Calculations on trigonal Hf₄TiSe₅Te₅ (P3m1) ([11̄00] axis strained by +1.5%, remaining dimensions unchanged) with r²SCAN+rVV10 yield a mean distance to the nearest neighbour of 2.732 Å, a shortest distance from Se to its first shell of neighbours of 2.570 Å and a longest distance from Se to its first shell of neighbours of 2.698 Å.